Simulation summary

Calculations on a Co_i center in 2H-MoS2 (chemical potentials referenced to the elemental phases) with r2SCAN+rVV10 with HSE06 band edges (remark: a lower state may be missing; not checked against measurements) yield a formation energy with the Fermi level at midgap of 1.15 eV and a favoured charge state with the Fermi energy at the middle of the band gap of 0.00 e.
With HSE06 hybrid DFT, we obtain for a Na_i center in ZnInGaO4 (space group R3m, rhombohedral) (chemical potentials referenced to the elemental phases) (remark: a lower state may be missing; not checked against measurements) a formation energy with the Fermi level at midgap of -0.61 eV, a favoured charge state with the Fermi energy at the middle of the band gap of 1 e and an energy of formation for net charge +1 with the electron chemical potential at the VBM of -2.14 eV.
Calculations on a Mg_B center in BN (space group F-43m, cubic) (chemical potentials referenced to the elemental phases) with r2SCAN with HSE06 band edges (remark: not converged with the cell's size; not checked against measurements) yield a formation energy with the Fermi level at midgap of 5.23 eV and a favoured charge state with the Fermi energy at the middle of the band gap of -1 e.
Calculations on a La_Sn center in rutile SnO2 (chemical potentials referenced to the elemental phases) with rev-vdW-DF2 with HSE06 band edges (remark: not checked against measurements) yield a formation energy with the Fermi level at midgap of -0.87 eV and a favoured charge state with the Fermi energy at the middle of the band gap of -1 e.
Calculations on interstitial W in ferroelectric LiTaO3 (space group R3c) (with the pure elements as reservoirs) with rev-vdW-DF2 with HSE06 band edges (remark: a lower state may be missing; an unsure finite-size correction; the guest may have taken a host atom's site; not checked against measurements) yield a formation energy with the Fermi level at midgap of -1.52 eV and a favoured charge state with the Fermi energy at the middle of the band gap of 6 e.
With rev-vdW-DF2 with HSE06 band edges, we obtain for interstitial Co in Cu2O (space group Pn-3m) (with the pure elements as reservoirs) (remark: a lower state may be missing; not checked against measurements) a formation energy with the Fermi level at midgap of 2.61 eV and a favoured charge state with the Fermi energy at the middle of the band gap of 1 e.
Calculations on a Cu_Zr center in ordered Hf0.5Zr0.5O2 (space group P-1, triclinic) (atomically ordered alloy, each species in equilibrium with its pure elemental phase) with rev-vdW-DF2 with HSE06 band edges (remark: not checked against measurements) yield a formation energy with the Fermi level at midgap of 9.38 eV and a favoured charge state with the Fermi energy at the middle of the band gap of -2 e.
With HSE06 hybrid DFT, we obtain for a Cl_O center in WO3 (space group P21/c, monoclinic) (Wyckoff site 4e with 2 W neighbors at an average distance of 1.97 Å, chemical potentials set to those of the pure elements) (remark: not checked against measurements) a formation energy with the Fermi level at midgap of 1.15 eV, a favoured charge state with the Fermi energy at the middle of the band gap of 1 e and an energy of formation for net charge +1 with the electron chemical potential at the VBM of -0.41 eV.